First-principles data

formula; case; functional; remark; (+3/+2) charge-transition level measured from the valence-band top of bixbyite In2O3 [eV]; (+2/0) charge-transition level measured from the valence-band top of bixbyite In2O3 [eV]; (0/-1) charge-transition level measured from the valence-band top of bixbyite In2O3 [eV]
O vacancy–N complex near the amorphous Al2O3/bixbyite In2O3(001) interface; within non-crystalline Al2O3, 1.2 Å from interface no. 1; HSE; "one site in one model; this method missed its lab check"; 1.32; 2.01; 2.56